crystal  space group  system  theory  remark  ionization energy [eV]
Na$_3$Cu$_3$As$_2$S$_6$  I$\bar{4}$3m, #217  (110) face  r2SCAN  -  5.5
Al$_2$O$_3$  C2/c, #15  (010) face  r2SCAN  -  7.7
MgZnSe$_2$  Pmn2$_1$, #31  (010) face  r²SCAN+rVV10  -  6.4
Ba$_2$SrUO$_6$  Fm$\bar{3}$m, #225  (210) face  r2SCAN  -  3.7
Mg$_3$NiO$_4$  Cmmm, #65  (021) face  r²SCAN+U  -  4.9
Cd$_2$GaAlAs$_2$S$_2$  P2$_1$, #4  (100) face  r2SCAN  -  5.4
Zn5In4Ga4S17  I-4  (100) surface  r²SCAN+rVV10  -  6.6
MgZnO$_2$  P3m1, #156  (11$\bar{2}$0) face  r2SCAN  -  5.8
Na3Sr2Ca2In3O10  C2/m  (151) surface  r2SCAN  -  4.6
Cs$_2$Lu$_2$Ti$_3$O$_{10}$  C2/c, #15  (100) face  r²SCAN+U+rVV10  -  2.9
CuV2O6  P21/c  (102) surface  r2SCAN  -  8.4
CaCu$_2$O$_2$  I4$_1$/amd, #141  (100) face  r2SCAN  -  4.0
CsCu$_3$O$_2$  R$\bar{3}$m, #166  (0001) face  r²SCAN+U+rVV10  -  2.1
Zn$_3$B$_2$N$_4$  R$\bar{3}$m, #166  (0001) face  r2SCAN  -  5.2
AcSCl  R$\bar{3}$m, #166  (0001) face  r²SCAN+rVV10  -  6.1
Gd$_3$ZrO$_5$N  Cmc2$_1$, #36  (110) face  r2SCAN  -  4.2
CaReO$_4$  I4$_1$/amd, #141  (310) face  r2SCAN  -  4.6
orthorhombic perovskite YGaO$_3$  -  (010) face  r²SCAN+rVV10  -  6.5
CaGeWO$_6$  Pna2$_1$, #33  (310) face  r2SCAN  -  6.9
pyrochlore Y$_2$Ti$_2$O$_7$  -  (110) face  r2SCAN  -  6.1
BaSnS$_3$  Pnma, #62  (011) face  r²SCAN+rVV10  -  5.6
ZnTaReON3  P-4m2  (110) surface  r2SCAN  -  3.9
GeTe  Pca2$_1$, #29  (100) face  r²SCAN+D4  -  4.7
SrThO$_3$  R3c, #161  (11$\bar{2}$0) face  r2SCAN  -  4.9
orthorhombic LaTaO$_4$  -  (010) face  r2SCAN  -  6.5
LiCuO$_2$  P2$_1$/m, #11  (100) face  r²SCAN+U  -  6.6
YbCl$_2$  P$\bar{3}$m1, #164  (0001) face  r²SCAN+rVV10  -  3.5
Ga$_4$SbAs$_3$  P3m1, #156  (11$\bar{2}$0) face  r²SCAN+rVV10  -  4.9
BeZnPo$_2$  I$\bar{4}$2d, #122  (110) face  r2SCAN  -  4.9
TbS$_2$  P2$_1$/c, #14  (100) face  r2SCAN  4f levels left out  5.9
ZnHfO$_3$  R$\bar{3}$, #148  (0001) face  r2SCAN  -  6.7
La$_3$YO$_6$  Ia$\bar{3}$, #206  (111) face  r2SCAN  -  4.9